compound  space group  method  result  experiment
rhombohedral Mg4CdZnN4  R-3m, No. 166  r2SCAN  density 3.86 g/cm³; energy above competing phases 80 meV/atom; cohesive energy 3.42 eV/atom  -
HfO2  Pca21  PBE  density 10.22 g/cm³; cohesive energy 7.65 eV/atom  HfO2 (monoclinic, P21/c): cohesive energy = 7.6959 eV per atom (0 K); HfO2 (tetragonal, P42/nmc): density = 10.01 g/cm³ (high-temperature phase)
hexagonal U5N4S  P6_3/mmc, No. 194  r2SCAN  density 13.30 g/cm³; energy above competing phases 62 meV/atom; cohesive energy 6.45 eV/atom; states at Fermi level 0.71 per eV per atom  -
trigonal KBiSiO5  P321, No. 150  r2SCAN  density 5.32 g/cm³; energy above competing phases 93 meV/atom; cohesive energy 4.62 eV/atom  -
CsCl-type ZrRu  -  r2SCAN  density 9.22 g/cm³; cohesive energy 6.71 eV/atom; states at Fermi level 0.23 per eV per atom  -
rhombohedral Cs2Os2O9  R-3m, No. 166  r2SCAN  density 4.87 g/cm³; energy above competing phases 51 meV/atom; cohesive energy 4.59 eV/atom  -
orthorhombic LaAuS  Pnma, No. 62  PBE  density 7.41 g/cm³; cohesive energy 4.86 eV/atom  -
monoclinic CuMnF4  P2/c, No. 13  r2SCAN+U  density 4.48 g/cm³; energy above competing phases 5 meV/atom  -
rhombohedral NaBO2 (sodium metaborate)  R-3m, No. 166  r2SCAN  density 2.06 g/cm³; cohesive energy 5.51 eV/atom  NaBO2 (hexagonal, R-3c): density = 2.46 g/cm³ (293 K)
triclinic NaLiMn2O5  P-1, No. 2  r2SCAN+U  density 3.89 g/cm³  -
BaFe2O4  C2  r2SCAN+rVV10  density 4.69 g/cm³; cohesive energy 5.53 eV/atom  BaFe2O4 (hexagonal, P63/mmc): density = 4.78 g/cm³ (298 K, X-ray)
NaLaTi2O6  Imma  PBE  density 4.42 g/cm³; energy above competing phases 306 meV/atom; cohesive energy 6.19 eV/atom  -
TlSO3F  R-3m  rev-vdW-DF2  density 4.27 g/cm³; energy above competing phases 86 meV/atom  -
KNaO  P-43m  r2SCAN  density 2.46 g/cm³; energy above competing phases 58 meV/atom; cohesive energy 2.79 eV/atom  -
tetragonal LuOI (lutetium oxyiodide)  P4/nmm, No. 129  vdW-DF-cx  density 7.89 g/cm³; energy above competing phases -98 meV/atom  -
monoclinic TiS2I2  C2/m, No. 12  r2SCAN+rVV10  density 4.21 g/cm³; cohesive energy 3.67 eV/atom  -